First-principles data

alpha-lithium aluminate(11-20) slab, 7.1 Å thick
functional: DFT (PBE)
average nearest-neighbor distance: 1.880 Å
geometric slab thickness excluding atomic radii: 5.667 Å
shortest interatomic distance d_min: 1.775 Å